First-principles data

With MACE-MPA-0 (machine-learned potential), we obtain for SrCaPI (space group Pmm2, no. 25) an E_f of -1.20 eV per atom. With r2SCAN meta-GGA, we obtain for In₂Ga₃P₄As (space group Imm2, no. 44) ((010) plane strained biaxially by +1.6%) an electron effective mass of 0.07 m0. Calculations on Cs₂LaLuS₄ (space group C2/m, no. 12) with DFT (PBE) yield a mh* (harmonic average over directions) of 0.678 m0. Calculations on vanadium difluoride (space group P4₂/mnm, no. 136) ((001) biaxial strain, ε∥ = +1%, ε⊥ = 0) with WC+U yield a maximum atom-resolved spin moment of 2.476 μB.